PBEsol run on RbAuC2 (P42/mmc) finished: average electron effective mass = 0.31 m₀